Simulation summary

hexagonal La2O3 (P-3m1), Si on La's site next to a vacancy of O, charge +2, spin 1/2, on the O site with 6 La at a mean 2.73 Å, about Cs symmetry, nucleus: La with 6 O at 2.32 to 2.70 Å, 4.14 Å from the atom with the most spin, mean of 2 alike by PBEsol on HSE06 geometries (remark: the isotropic part lacks core polarization) => ¹³⁹La isotropic hyperfine coupling constant 130 MHz, b(¹³⁹La) (A∥ = a_iso + 2b) 15.1 MHz